Simulation summary

Crystal; Symmetry; Theory; Result
cubic BaNiSi; No. 198; PBEsol; D(E) averaged from about 0.4 eV below to about 0.4 eV above EF 0.392 states/eV per atom
tetragonal BaCaPt; No. 129; HSE06; theoretical band gap Eg 0.00 eV